diamminecadmium chloride [Cmm2] was studied in r²SCAN+rVV10, where its atomic volume equals 11.8 Å³ per atom.
SnNi2Sc2Sb [P-4m2] was studied in r²SCAN, where its formation energy from the elements equals -0.82 eV/atom.
Within VASP (PBEsol with hybrid band edges), BP–BAs alloy (35% BAs) doped with Si to 10^17.45 cm⁻³, grown at 700 °C, anion share 0 and a hydrogen partial pressure of 10^−1 bar, with a post-growth anneal at 600 °C is found to have a log10 of the free hole concentration p in cm⁻³ of 17.33, an EA − EV of 0.0698 eV, a log10 of the compensating charge density in cm⁻³ of 14.1 and a chemical-potential supersaturation of -0.161 eV.
Within r²SCAN, AuLu6Na5S12 [C2] is found to have an atomic volume of 22.1 Å³ per atom.